reaction of the SiGe oxide model cluster Ge(OH)<sub>2</sub>F-OSiH<sub>3</sub> with HF and H<sub>3</sub>O⁺ in water that breaks the Ge–O bond, 3 extra explicit H2O, [preassociated etchant] = 1 M, associative mechanism
functional: ωB97M-V/C-PCM//B3LYP-D4
remark: this method missed its lab check
free energy of the adduct INT4 relative to the isolated reactants at 25 °C: 4.0 kJ/mol
ΔG of the fifth intermediate (adduct) vs. separated reactants at 25 °C: 14.7 kJ/mol
Gibbs free energy of TS6 (Ge-O bond cleavage) relative to the separated reactants at 25 °C: 39.5 kJ/mol
Gibbs free energy of the product complex relative to the separated reactants at 25 °C: 21.8 kJ/mol

Si(OH)F<sub>2</sub>-OSiH<sub>3</sub> + HF<sub>2</sub>⁻ + NH<sub>4</sub>⁺ reaction (aqueous, Si-O cleavage, SiO<sub>2</sub> cluster model), 3 extra explicit H2O, [preassociated etchant] = 1 M, associative mechanism
functional: ωB97M-V/SMD//B3LYP-D4
remark: this method missed its lab check
free energy of the adduct INT4 relative to the isolated reactants at 25 °C: -1.2 kJ/mol
Gibbs free energy of the fifth transition state (Si–O bond cleavage) relative to the separated reactants at 25 °C: 2.7 kJ/mol
Gibbs free energy of the product complex relative to the separated reactants at 25 °C: -15.1 kJ/mol

the aqueous cleavage of the Si-N bond of SiH(NH2)2-NHSiH3 (a cluster model of hydrogen-rich nitride or polysilazane) by HF, 3 further explicit waters, etchant at 1 mol/L, associative path
functional: ωB97M-V/C-PCM//B3LYP-D4
remark: this method missed its lab check
free energy of the adduct INT4 relative to the isolated reactants at 25 °C: -14.3 kJ/mol
Gibbs energy of the fifth transition state relative to the separated reactants (Si-N breaks and H transfer, 25 °C): -3.4 kJ/mol
Gibbs free energy of the product complex relative to the separated reactants at 25 °C: -85.9 kJ/mol

acid-assisted (H<sub>3</sub>O⁺) Si–N bond breaking by H2O at SiF<sub>2</sub>-NH in the Si3N4 model ring SiF<sub>2</sub>NH(SiH<sub>2</sub>NH)<sub>2</sub> in aqueous medium, 3 additional explicit water molecules, 1 M etchant, associative mechanism
functional: LC-ωPBE-D3(BJ)/SMD//B3LYP-D4
remark: this method missed its lab check
free energy of the adduct INT4 relative to the isolated reactants at 25 °C: 28.0 kJ/mol
ΔG of the fifth intermediate (adduct) vs. separated reactants at 25 °C: 14.4 kJ/mol
Gibbs energy of the fifth transition state relative to the separated reactants (Si-O forms, 25 °C): 26.9 kJ/mol
Gibbs free energy change ΔG from the free reactants to the 6th intermediate (adduct) at 25 °C: -31.7 kJ/mol
G(Int7, adduct) − G(separated reactants) at 25 °C: -1.7 kJ/mol
Gibbs energy of the seventh transition state relative to the separated reactants (Si-N breaks, 25 °C): 22.9 kJ/mol

aqueous hydrolysis of the Si-O bond of Si(NH<sub>2</sub>)<sub>2</sub>(OH)-OSiH<sub>3</sub> (SiON cluster model) assisted by H<sub>3</sub>PO<sub>4</sub>, 3 additional explicit water molecules, 1 M etchant, associative mechanism
functional: r²SCAN-D4/SMD//B3LYP-D4
remark: this method missed its lab check
free energy of the adduct INT4 relative to the isolated reactants at 25 °C: -57.9 kJ/mol
Gibbs free energy of the fifth transition state (Si–O bond cleavage) relative to the separated reactants at 25 °C: -26.4 kJ/mol
ΔG of the fifth intermediate (adduct) vs. separated reactants at 25 °C: -60.9 kJ/mol
Gibbs energy of the sixth transition state relative to the separated reactants (Si-O forms, 25 °C): -13.9 kJ/mol
Gibbs free energy change ΔG from the free reactants to the 6th intermediate (adduct) at 25 °C: -45.8 kJ/mol
G(Int7, adduct) − G(separated reactants) at 25 °C: -36.6 kJ/mol

aqueous cleavage of the Si-O bond of Si(CH2SiH3)(OH)2-OSiH3 (a cluster model of a low-k film or a silane's monolayer) by HF with H3O⁺, 3 extra explicit H2O, [preassociated etchant] = 1 M, associative mechanism
functional: PBE0-D3(BJ)/SMD//B3LYP-D4
remark: this method missed its lab check
free energy of the adduct INT4 relative to the isolated reactants at 25 °C: 48.3 kJ/mol
Gibbs free energy of the product complex relative to the separated reactants at 25 °C: 8.1 kJ/mol

the aqueous cleavage of the Si-O bond of SiF3-OSi(OH)3 (a cluster model of SiO2) by F⁻ with NH4⁺, 3 further explicit waters, etchant at 1 mol/L, its parts already together, associative path
functional: LC-ωPBE-D3(BJ)/SMD//B3LYP-D4
remark: this method missed its lab check
free energy of the adduct INT4 relative to the isolated reactants at 25 °C: -4.8 kJ/mol
Gibbs free energy of the fifth transition state (Si–O bond cleavage) relative to the separated reactants at 25 °C: -1.3 kJ/mol
Gibbs free energy of the product complex relative to the separated reactants at 25 °C: -26.4 kJ/mol

breaking of the Si-N bond by OH⁻(aq) in SiN_x modeled as the cluster SiF<sub>3</sub>-NH<sub>2</sub>, 3 additional explicit water molecules, 1 M etchant, associative mechanism
functional: ωB97M-V/SMD//B3LYP-D4
remark: this method missed its lab check
free energy of the adduct INT4 relative to the isolated reactants at 25 °C: -66.4 kJ/mol
Gibbs free energy of the fifth transition state (Si–N bond cleavage) relative to the separated reactants at 25 °C: -53.1 kJ/mol
Gibbs free energy of the product complex relative to the separated reactants at 25 °C: -106.5 kJ/mol

ethylenediamine-assisted hydrolysis of the Si–N bond in the silicon nitride cluster model SiF<sub>3</sub>-NHSiH<sub>3</sub> in aqueous solution, 3 additional explicit water molecules, 1 M etchant, associative mechanism
functional: PBE0-D3(BJ)/SMD//B3LYP-D4
remark: this method missed its lab check
free energy of the adduct INT4 relative to the isolated reactants at 25 °C: -17.5 kJ/mol
Gibbs free energy of the product complex relative to the separated reactants at 25 °C: -70.2 kJ/mol

the aqueous oxidation of the Si-Sn bond of SiF3-SnH3 (a cluster model of SiGeSn) by HO2⁻, 3 further explicit waters, etchant at 1 mol/L, multistep oxidation
functional: ωB97M-V/SMD//B3LYP-D4
remark: this method missed its lab check
Gibbs energy of the fourth intermediate relative to the separated reactants (with the bond broken and a new group on the center, 25 °C): -44.9 kJ/mol
G<sub>rel</sub> (TS5, H transfer, 25 °C, zero at separated reactants): -33.9 kJ/mol
Gibbs energy of the fifth intermediate relative to the separated reactants (with the bond broken and a new group on the center, 25 °C): -45.8 kJ/mol
Gibbs energy of the sixth transition state relative to the separated reactants (Si-Sn forms, 25 °C): -26.2 kJ/mol
Gibbs free energy change ΔG from the free reactants to the 6th intermediate (adduct) at 25 °C: -41.8 kJ/mol
Gibbs energy of the seventh transition state relative to the separated reactants (Si-O breaks, 25 °C): -40.4 kJ/mol

HCl attack on a GeF<sub>3</sub>-OGe(OH)<sub>3</sub> cluster representing GeO<sub>2</sub> with Ge–O bond rupture in aqueous medium, 3 extra explicit H2O, [preassociated etchant] = 1 M, associative mechanism
functional: ωB97M-V/SMD//B3LYP-D4
remark: this method missed its lab check
free energy of the adduct INT4 relative to the isolated reactants at 25 °C: -31.7 kJ/mol
Gibbs free energy of the fifth transition state (Ge–O bond cleavage) relative to the separated reactants at 25 °C: -19.0 kJ/mol
Gibbs free energy of the product complex relative to the separated reactants at 25 °C: -29.2 kJ/mol

aqueous cleavage of the Si-N bond of Si(NH2)3-NH2 (a cluster model of silicon nitride) by water (helped by acetic acid), 3 additional explicit water molecules, 1 M etchant, associative mechanism
functional: ωB97M-V/C-PCM//B3LYP-D4
remark: this method missed its lab check
free energy of the adduct INT4 relative to the isolated reactants at 25 °C: -46.3 kJ/mol
ΔG of the fifth intermediate (adduct) vs. separated reactants at 25 °C: -46.6 kJ/mol
G<sub>rel</sub> of the 4th TS (Si–N bond-breaking step, 25 °C, separated reactants as reference): -15.3 kJ/mol
Gibbs free energy of the product complex relative to the separated reactants at 25 °C: -88.6 kJ/mol

the aqueous cleavage of the Si-Sn bond of SiF3-SnH3 (a cluster model of SiGeSn) by OH⁻, 3 further explicit waters, etchant at 1 mol/L, associative path
functional: LC-ωPBE-D3(BJ)/SMD//B3LYP-D4
remark: this method missed its lab check
Gibbs energy of the fourth intermediate relative to the separated reactants (with the bond broken and a new group on the center, 25 °C): -42.5 kJ/mol
G<sub>rel</sub> (TS5, H transfer, 25 °C, zero at separated reactants): -48.5 kJ/mol
Gibbs free energy of the product complex relative to the separated reactants at 25 °C: -156.4 kJ/mol

breaking of the Si-N bond by HF<sub>2</sub>⁻(aq) in SiN_x modeled as the cluster Si(NHSiH<sub>3</sub>)(NH<sub>2</sub>)<sub>2</sub>-NHSiH<sub>3</sub>, 3 additional explicit water molecules, 1 M etchant, associative mechanism
functional: PBE0-D3(BJ)/SMD//B3LYP-D4
remark: this method missed its lab check
free energy of the adduct INT4 relative to the isolated reactants at 25 °C: 14.2 kJ/mol
ΔG of the fifth intermediate (adduct) vs. separated reactants at 25 °C: 13.5 kJ/mol
G<sub>rel</sub> of the 4th TS (Si–N bond-breaking step, 25 °C, separated reactants as reference): 19.5 kJ/mol
Gibbs free energy of the product complex relative to the separated reactants at 25 °C: -26.8 kJ/mol

ethylenediamine-assisted hydrolysis of the Si–N bond in the silicon nitride cluster model SiF<sub>3</sub>-N(SiH<sub>3</sub>)<sub>2</sub> in aqueous solution, 3 additional explicit water molecules, 1 M etchant, associative mechanism
functional: LC-ωPBE-D3(BJ)/SMD//B3LYP-D4
remark: this method missed its lab check
free energy of the adduct INT4 relative to the isolated reactants at 25 °C: -39.4 kJ/mol
Gibbs free energy of the fifth transition state (Si–N bond cleavage) relative to the separated reactants at 25 °C: -33.6 kJ/mol
Gibbs free energy of the product complex relative to the separated reactants at 25 °C: -83.5 kJ/mol

acid attack by aqueous H<sub>3</sub>O⁺ on the silicon nitride model cluster Si(NHSiH<sub>3</sub>)(NH<sub>2</sub>)<sub>2</sub>-NHSiH<sub>3</sub> with hydrolysis of its Si–N bond, 3 additional explicit water molecules, 1 M etchant, associative mechanism
functional: ωB97M-V/C-PCM//B3LYP-D4
remark: this method missed its lab check
free energy of the adduct INT4 relative to the isolated reactants at 25 °C: -41.2 kJ/mol
Gibbs free energy of the fifth transition state (Si–N bond cleavage) relative to the separated reactants at 25 °C: -33.7 kJ/mol
Gibbs free energy of the product complex relative to the separated reactants at 25 °C: -99.0 kJ/mol